Computed values

Calculations on the (10-10) surface of Ti3MoRh2 (space group P-3m1) (3.8 Å slab) with PBEsol yield a workfunction of 4.00 eV.
Calculations on the (100) surface of CoSn4 (space group P4/nbm) (12.4 Å slab) with PBEsol yield a workfunction of 4.17 eV.
Calculations on the (111) surface of L12 ZrAl3 (space group Pm-3m) (9.4 Å film) with r2SCAN yield a workfunction of 4.44 eV. Experimentally, ZrAl3 (phase not stated) has a work function of 3.31 eV (1400 K, approximate).
Calculations on the (010) surface of HfNbNiSi2 (space group C2/m) (7.6 Å slab) with HSE06 yield a workfunction of 4.29 eV.
Calculations on the (110) surface of Mg4ZnSn3 (space group P4/mmm) (6.8 Å slab) with rev-vdW-DF2 yield a workfunction of 4.15 eV.
With LDA, we obtain for the (100) surface of LaIr2Ge2 (space group P4/nmm) (6.4 Å slab) a workfunction of 4.17 eV.
With HSE06, we obtain for the (10-11) surface of trigonal BaSi2 (space group P-3m1) (11.6 Å slab) a workfunction of 2.94 eV.
With HSE06, we obtain for the (110) surface of La4AgAl (space group P4/mmm) (5.4 Å slab) a workfunction of 3.08 eV.
With PBEsol, we obtain for the (10-10) surface of KSrBi (space group P63/mmc) (20.4 Å film) a workfunction of 3.65 eV.
With r2SCAN, we obtain for the (001) surface of LaAgZn2 (space group Pnma) (15.3 Å slab) a workfunction of 2.80 eV.
Calculations on the (110) surface of IrNiSi (space group F-43m) (3.8 Å slab) with r2SCAN yield a workfunction of 5.21 eV.
With HSE06, we obtain for the (11-20) surface of Ca2Zn2SiGe (space group P-6m2) (6.3 Å slab) a workfunction of 4.13 eV.
With PBEsol, we obtain for a (010)-oriented film of Ca6Pt5Ag (~7 Å thick ({110} of the parent cubic lattice), outermost Ca replaced by Sr) a workfunction of 2.55 eV.
With PBEsol, we obtain for a (10-10)-oriented film of La3In2Ge (around 9 Å in thickness, indices relative to the ordered structure's axes, outermost In exchanged for Ga) a workfunction of 2.88 eV.
With LDA, we obtain for a two-dimensional crystal of NbAsSe5 (space group P21/m) (2-layer slab) (remark: doubtful) a workfunction of 4.85 eV.
Calculations on the (11-20) surface of Ta3W3Mo (space group R3m) (9.0 Å film) with HSE06 yield a workfunction of 4.85 eV.
With HSE06, we obtain for a (0001)-oriented film of Sc6Sn2O (around 10 Å in thickness, indices relative to the ordered structure's axes, outermost Sc exchanged for Al) a workfunction of 3.97 eV.
Calculations on the (100) surface of PdAg3 (space group Pmmn) (11.6 Å film) with TASK yield a workfunction of 4.07 eV.
With PBEsol, we obtain for the (110) surface of PdAuAgCu (space group P4mm) (4.0 Å slab) (remark: doubtful) a workfunction of 5.04 eV.
Calculations on the (110) surface of Nb3Cr (space group Fm-3m) (6.7 Å film) with HISS yield a workfunction of 4.67 eV.
Calculations on a barium-on-potassium substitution (Ba_K) in a sheet of KOsOBr4 (substituted fraction x = 1/4) with r2SCAN+rVV10 yield a workfunction of 6.48 eV.
Calculations on a (10-10)-oriented film of Mn2AlO6 (around 8 Å in thickness, indices relative to the ordered structure's axes, outermost Mn exchanged for Zn) with PBEsol yield a workfunction of 6.21 eV.
With r2SCAN, we obtain for the (110) surface of TaNi4Al5 (space group P4/mmm) (8.0 Å slab) a workfunction of 4.64 eV.
With HISS, we obtain for the (10-10) surface of Zr2Ni4ZnAl (space group P-3m1) (3.5 Å slab) a workfunction of 3.55 eV.